Simulation summary

formula, symmetry, system, theory, DOS within ~0.4 eV of E_F [states/eV per atom]
V5P3, P63/mcm, "C substituting for P, 1 in 12", HSE06, 0.526
Hf2Nb2WC5, "R3m, No. 160", "P_C center (next to 6 Hf), 1 of 20 replaced", r2SCAN, 0.266